First-principles data

When a F adatom on W(110) is calculated with r2SCAN+rVV10 (remark: this method missed its lab check on barriers), the hopping diffusion barrier in the easiest direction is 0.028 eV and the hopping diffusion barrier in the second easiest direction is 0.179 eV.

When Al/Cu(111) (single adatom, 1.5% biaxial tensile strain) is calculated with r2SCAN+rVV10 (remark: not checked against measurements), the hopping diffusion barrier in the easiest direction is 0.047 eV.

When Ru/Rh(111) (single adatom, 3% biaxial tensile strain) is calculated with RPBE (remark: not checked against measurements; functionals disagree on its spin), the hopping diffusion barrier in the easiest direction is 0.349 eV.

When a single Cu adatom on Au(111) is calculated with RPBE (remark: the same calculation in r2SCAN+rVV10 missed its lab check on barriers), the hopping diffusion barrier in the easiest direction is 0.102 eV.

We ran r2SCAN+rVV10 on a single W adatom on Ta(110) with 0.25 ML Al substituted into the top layer (remark: not checked against measurements; the added element's arrangement is assumed) and found that its hopping diffusion barrier in the easiest direction is 1.502 eV and its barrier for exchange with a surface atom is 1.560 eV.

We ran DFT-PBEsol on a lone tungsten adatom on monolayer WS2 (remark: the same calculation in r2SCAN+rVV10 missed its lab check on barriers; the adatom is metastable, as it's lower once it enters or rearranges the surface) and found that its hopping diffusion barrier in the easiest direction is 0.595 eV.

When Mo/Ir(111) (single adatom, 3% biaxial tensile strain) is calculated with r2SCAN+rVV10 (remark: not checked against measurements; the program warned about an electronic state), the hopping diffusion barrier in the easiest direction is 0.631 eV.

We ran RPBE on a single Co adatom on one layer of pseudomorphic Pt on Ru(0001) (remark: not checked against measurements; the added element's arrangement is assumed) and found that its hopping diffusion barrier in the easiest direction is 0.090 eV.

When Cu/Mo(110) (single adatom, 3% biaxial tensile strain) is calculated with r2SCAN+rVV10 (remark: not checked against measurements), the hopping diffusion barrier in the easiest direction is 0.283 eV.

We ran r2SCAN+rVV10 on an isolated Mn adatom on H-passivated Si(111) with one H per top-layer Si atom (remark: this method missed its lab check on barriers; the adatom is metastable, as it's lower once it enters or rearranges the surface; may depend on the cell and k-mesh) and found that its hopping diffusion barrier in the easiest direction is 0.252 eV.

We ran rev-vdW-DF2 on a single Cu atom adsorbed on clean RuO2(110) (remark: the same calculation in r2SCAN+rVV10 missed its lab check on barriers) and found that its hopping diffusion barrier in the easiest direction is 0.285 eV and its hopping diffusion barrier in the second easiest direction is 0.774 eV.

We ran r2SCAN+rVV10 in VASP on an individual Mn adatom on monolayer graphene (remark: this method missed its lab check on barriers) and found that its hopping diffusion barrier in the easiest direction is 0.126 eV.